Calculated properties

Sn$_{4}$GeSi$_{3}$ in #160, strained +4.5% in shear between [1-100] and [0001] by SevenNet-l3i5 (machine-learned potential) (remark: without LO-TO splitting) → highest-frequency Γ mode without LO–TO splitting 400 cm-1
Al$_{2}$Sc$_{3}$N$_{5}$ in #166, +2% equibiaxial strain in (0001) by CHGNet 0.3.0+D3(BJ) (machine-learned potential) → cell volume per atom 10.2 Å³ per atom